Within PBEsol, T-phase silver niobate is found to have a structural energy difference relative to the Cmcm form of 3.60 meV/atom.